Calculated properties

According to GGA-PBE, monoclinic Mg3ZnGe4O12 (space group No. 5) has a mean distance from Mg to its 6 nearest neighbours of 2.123 Å and a mean distance from Zn to its 6 nearest neighbours of 2.137 Å.